Simulation summary

When a Zn atom (bonded to 4 O at 1.92 to 2.06 Å) in amorphous InGaZnO4 generated with a cooling rate of 3 K/ps (pristine, quenched model 2) is calculated with HSE06 on r²SCAN geometries (remark: such values missed their lab check; a learned potential made the glass), the ⁶⁷Zn quadrupole coupling C_Q (eQV_zz/h) is -21.4 MHz.